DFT results

| formula | symmetry | method | E_form [eV/atom] |
|---|---|---|---|
| GeH₃Cl | Cmc2₁ | rVV10 | -0.22 |
| ZnSiSbP | I2₁2₁2₁ | vdW-DF3-opt2 | -0.06 |